First-principles data

Crystal	Symmetry	Theory	Average volume per atom [Å³ per atom]
UCuGa	P6_3/mmc, hexagonal	DFT (r2SCAN)	18